Simulation summary

[B3LYP-D4/C-PCM] first transition state in the aqueous cleavage of the Mo-N bond of MoO2(OH)-NHMoO2OH (a cluster model of the oxidised surface of a nitride of Mo) by HF, 3 further explicit waters, etchant at 1 mol/L, a path on which the metal first binds the new group; at this point: Mo-F forms and H transfer: Mo-N distance (bond to the leaving group) = 2.084 Å, magnitude of the imaginary frequency = 40 cm-1, Mo-F distance (forming bond) = 3.160 Å, angle between the forming bond and the bond to the leaving group = 65 degrees
[ωB97X-D3(BJ)] the gas-phase protolysis MoH2(EtCp)2 + N2H4 → MoH(NH2NH)(EtCp)2 + H2: Mo-N distance (new bond in the first product) = 2.04 Å, Mo-N Mayer bond order (new bond in the first product) = 0.98, Hirshfeld charge on the Mo in the first product = 0.46 e, H-H distance (new bond in the second product) = 0.76 Å, H-H Mayer bond order (new bond in the second product) = 1.00
[ωB97X-D3(BJ)] the gas-phase protolysis Mo((CH3)3CN)2(N(CH3)2)2 + HCOOH → Mo((CH3)3CN)2(N(CH3)2)(HCOO) + HN(CH3)2: Mo-N distance (reacting bond in the first reactant) = 1.96 Å, Mo-N Mayer bond order (reacting bond in the first reactant) = 0.81, Hirshfeld charge on the Mo in the first reactant = 0.76 e, H-O distance (reacting bond in the second reactant) = 0.97 Å, H-O Mayer bond order (reacting bond in the second reactant) = 0.95